{"compound": "SrBa4Te5", "space_group": "R-3m", "system": "[0001] axis strained uniaxially by +1.2%", "method": "SevenNet-0 (machine-learned potential)", "remark": "without LO-TO splitting", "highest optical phonon frequency at Γ [cm⁻¹]": 107}
{"compound": "AlLaCl6", "space_group": "Fm-3m", "method": "AM05", "lowest q = 0 optical phonon frequency ν_opt (minus sign if imaginary) [cm⁻¹]": -52.38}
{"compound": "AuInBa2As2", "space_group": "P-6m2", "method": "GGA-PBEsol", "K_0 [GPa]": 46}
{"compound": "Nb2HfC3", "space_group": "Immm", "system": "on the lattice of Nb2TiC3", "method": "r²SCAN", "mean distance to the closest neighbouring atom [Å]": 2.212, "average of the 6 shortest interatomic distances from the Hf site [Å]": 2.226}
{"compound": "Zn4CdO5", "space_group": "R3m", "system": "(0001) in-plane biaxial strain of +2%", "method": "r2SCAN+rVV10", "computed bandgap energy [eV]": 0.6}
{"compound": "Ca2AsSb2", "space_group": "Immm", "method": "MACE-MPA-0 (machine-learned potential)", "cell volume per atom [Å³ per atom]": 27}
{"compound": "V2B3", "space_group": "Cmcm", "system": "(001) in-plane biaxial strain of +2%", "method": "GGA-PBEsol", "remark": "without LO-TO splitting", "highest optical phonon frequency at Γ [cm⁻¹]": 932}
{"compound": "Ni2FeY3", "space_group": "P4/mmm", "method": "GGA-PBEsol", "lowest q = 0 optical phonon frequency ν_opt (minus sign if imaginary) [cm⁻¹]": 64.57}